First-principles data

PET-MAD-S 1.6 (machine-learned potential) predicts that a neutral germanium vacancy (next to 2 Ge and 2 Si) in Ge3Si8C (space group Cm, #8) (relative to the pure elements, supercell of 36 atoms) has a defect formation energy of 1.71 eV. DFT (r2SCAN) gives neutral boron at an interstitial site in Ni4Mg3P4 (space group C2/m, #12) (relative to the pure elements, supercell of 33 atoms) a defect formation energy of 1.70 eV. GAM predicts that a neutral aluminum vacancy (site 1 of 3) in Al5NiRu5Nb (space group I-4m2, #119) (relative to the pure elements, supercell of 24 atoms) (remark: doubtful: it includes the strain energy of another functional's geometry) has a defect formation energy of 5.72 eV. hybrid DFT (HSE06) gives a neutral gold vacancy (site 1 of 4) in Ga2Au8Mg (space group P-1, #2) (relative to the pure elements, supercell of 33 atoms) (remark: doubtful: it includes the strain energy of another functional's geometry) a defect formation energy of 0.40 eV. BEEF-vdW predicts that a neutral nickel vacancy (next to 4 Fe and 8 Ni) in Ni6FeGe (space group P4/mmm, #123) (relative to the pure elements, supercell of 32 atoms) (remark: doubtful: it includes the strain energy of another functional's geometry) has a defect formation energy of 1.64 eV. DFT (r2SCAN) predicts that a neutral phosphorus vacancy (site 8 of 8) in ordered In0.125Ga0.375Al0.5P (space group R3m, #160) (relative to the pure elements, supercell of 48 atoms) has a defect formation energy of 2.45 eV. hybrid DFT (HSE06) predicts that a neutral mercury vacancy in HgAg2GeS2Te2 (space group Fmm2, #42) (relative to the pure elements, supercell of 32 atoms) (remark: doubtful: it includes the strain energy of another functional's geometry) has a defect formation energy of 1.45 eV. DFT (r2SCAN) predicts that a neutral Ga vacancy (next to 3 N) in Ga3N2As (space group P63mc) (48-atom cell, from the pure elements) has a defect formation energy of 1.90 eV. DFT (PBEsol) predicts that a neutral tellurium vacancy in a sheet of LaTe2S (relative to the pure elements, supercell of 32 atoms) (remark: doubtful) has a defect formation energy of 0.68 eV. TM predicts that a neutral cadmium self-interstitial in Cd4CsP3 (space group P4/mmm, #123) (relative to the pure elements, supercell of 32 atoms) (remark: doubtful: it includes the strain energy of another functional's geometry) has a defect formation energy of 2.30 eV. DFT (r2SCAN) predicts that a neutral Fe vacancy in Ba2FeNbO6 (space group P4/mmm) (40-atom cell, from the pure elements) (remark: not the ground state; doubtful) has a defect formation energy of 3.42 eV. DFT (PBEsol) predicts that a neutral As vacancy (site 2 of 3) in Al6As5Sb (space group C222) (24-atom cell, from the pure elements) has a defect formation energy of 3.62 eV. DFT (PBEsol) gives a neutral La vacancy in CsCl-type LaIn (space group Pm-3m) (32-atom cell, In-rich) (remark: doubtful) a defect formation energy of 1.01 eV. DFT (PBEsol) gives a neutral zirconium vacancy in Al8NiZr2 (space group P4/mmm, #123) (relative to the pure elements, supercell of 33 atoms) a defect formation energy of 1.96 eV. MS0 predicts that a neutral Cd vacancy (next to 6 O) in Cd5B3O9F (space group Cm) (36-atom cell, from the pure elements) (remark: doubtful: it includes the strain energy of another functional's geometry) has a defect formation energy of 4.52 eV. OFR2 gives neutral antisite arsenic on the phosphorus sublattice (site 4 of 4) in ordered NbAs0.125P0.875 (space group Cmm2, #35) (relative to the pure elements, supercell of 32 atoms) (remark: doubtful: it includes the strain energy of another functional's geometry) a defect formation energy of 0.56 eV. PET-OMat-S (machine-learned potential) gives neutral antisite sodium on the silver sublattice in AgNa2PO4 (space group I-42m, #121) (relative to the pure elements, supercell of 32 atoms) a defect formation energy of -2.80 eV. hybrid DFT (HSE06) gives a neutral rhodium vacancy (11-fold site) in Sn3Rh6SrAs (space group P-6m2, #187) (relative to the pure elements, supercell of 33 atoms) (remark: doubtful: it includes the strain energy of another functional's geometry) a defect formation energy of 1.81 eV. DFT (r2SCAN) gives a neutral tellurium vacancy (next to 1 V and 2 Zr) in a sheet of VZr2Te6 (relative to the pure elements, supercell of 27 atoms) a defect formation energy of 1.64 eV. r²SCAN+D3(BJ) gives a neutral Se interstitial in Cd5ZnSeTe5 (space group Cm) (36-atom cell, from the pure elements) a defect formation energy of 0.50 eV. vdW-DF-cx gives a neutral lead vacancy (site 1 of 2) in SnPb3S4 (space group Pmn21, #31) (relative to the pure elements, supercell of 32 atoms) (remark: doubtful: it includes the strain energy of another functional's geometry) a defect formation energy of 1.85 eV. DFT (LDA) gives a neutral copper vacancy in CuIrCa4 (space group C2/c, #15) (relative to the pure elements, supercell of 24 atoms) (remark: doubtful: it includes the strain energy of another functional's geometry) a defect formation energy of -0.09 eV. vdW-DF3-opt2 predicts that neutral antisite copper on the gallium sublattice in AlGa4CuTe8 (space group P-42m, #111) (relative to the pure elements, supercell of 28 atoms) (remark: doubtful: it includes the strain energy of another functional's geometry) has a defect formation energy of 0.98 eV. DFT (r2SCAN) gives a neutral oxygen vacancy in Sn3Y4La2O2 (space group I4/mmm, #139) (relative to the pure elements, supercell of 33 atoms) a defect formation energy of 6.90 eV.